Calculated properties

formula & space group & case & method & remark & result \\
\hline
MgO & Fm-3m & Al on Mg's site next to interstitial H, charge +1, spin 1/2, about Cs symmetry, nucleus: O with 1 H at 1.97 Å and 6 Mg at 2.06 to 2.18 Å, 1.97 Å from the atom with the most spin & PBEsol on HSE06 geometries & this charge is never the stable one & isotropic ¹⁷O hyperfine constant A_iso -64.3 MHz; axial component of the ¹⁷O hyperfine tensor, (A∥ − A_iso)/2 -16.1 MHz; ¹⁷O nuclear quadrupole coupling e²Qq/h -0.43 MHz; atomic spin population (Voronoi partitioning) 0.100 electrons \\
aqueous [Hg(SO4)2(H2O)4]²⁻ & - & octahedral, singlet, ligand bound by 2 sulfuryl O; ligand, in any protonation state: sulfate & ωB97M-V/SMD//B3LYP-D4 with no outer waters & - & highest occupied molecular orbital (HOMO) energy -9.678 eV; orbital energy of the possibly diffuse LUMO 0.118 eV; solvation energy ΔE_solv in implicit solvent -830.2 kJ/mol; dipole moment μ about the centre of mass 19.44 D \\
amorphous GeSe2 & - & one CO molecule, at one cell's lowest site, centred 1.74 Å from the nearest atom of the undisturbed glass, closest contact C to Se 3.22 Å & rev-vdW-DF2 on r2SCAN+rVV10 geometries & not checked against measurements; a learned potential made the glass; counted from a lower form of the glass & E_sol (vs. free gas, < 0 if bound) -0.29 eV \\
the reaction OCHCC(O)O* → CC(O)O* + HCO* on Ir(100) & - & - & harmonic transition-state theory on r2SCAN+rVV10//rev-vdW-DF2 & the same calculation in rev-vdW-DF2 missed its lab check on barriers & log10 kf(200 °C) in s⁻¹ 0.5; log10 kf(300 °C) in s⁻¹ 2.8; log10 kf(400 °C) in s⁻¹ 4.3; log10(k_rev/s⁻¹) at 300 °C, per site at unit coverages 3.9 \\
monoclinic HfO2 & P21/c & N on O's site, threefold O site, charge +4, 1 unpaired electron, N relaxed off the site, like an interstitial beside a vacancy & DFT-r2SCAN & - & interatomic distance between N and the closest of the oxygen atoms neighboring it or its unrelaxed position 1.35 Å; radial force constant for the shortest N–O contact (counting O atoms neighbouring N or its unrelaxed site) 24.8 eV/Å²; nitrogen–oxygen separation (2nd closest O atom neighbouring N or its initial position) 1.38 Å; spring constant for stretching between nitrogen and the 2nd closest oxygen atom adjacent to it or to its initial position 20.2 eV/Å²; interatomic distance between N and the closest of the hafnium atoms neighboring it or its unrelaxed position 2.33 Å; radial force constant for the shortest N–Hf contact (counting Hf atoms neighbouring N or its unrelaxed site) 4.0 eV/Å² \\
2×1-reconstructed 3C-SiC(001) surface, otherwise fully H-terminated & - & reaction H(g) + CH3* → CH4(g) (abstraction by a radical) at a surface Si atom, with an H-terminated Si neighbour, 1.52 nm² supercell & RPBE//r2SCAN+rVV10 & not checked against measurements; the surface has already gained unpaired spins & E_ads before reaction (negative = bound) -0.51 eV \\
Ga-Zn-O in the amorphous phase (Ga:Zn at. ratio 2:1) & - & Ga atom (bonded to 4 O; 4.00 Å from the defect) at interstitial H (charge +1; as a hydroxyl; nearest metals Ga at 2.3 Å, Zn at 2.5 Å, Zn at 2.5 Å, Ga at 2.9 Å and Ga at 3.1 Å) & DFT-r2SCAN & such values missed their lab check; a learned potential made the glass & NQCC C_Q for Ga-71 -10.5 MHz; quadrupolar asymmetry parameter ηQ 0.82 \\
In-Ga-O in the amorphous phase (In:Ga at. ratio 1:5) & - & Ga atom (bonded to 5 O; 3.70 Å from the defect) at an O vacancy (charge 0; the missing O was bonded to 3 Ga; nearest metals Ga at 1.5 Å, Ga at 1.8 Å, Ga at 2.4 Å, Ga at 2.9 Å and In at 3.6 Å) & DFT-r2SCAN & such values missed their lab check; a learned potential made the glass & NQCC C_Q for Ga-71 18.5 MHz; quadrupolar asymmetry parameter ηQ 0.68 \\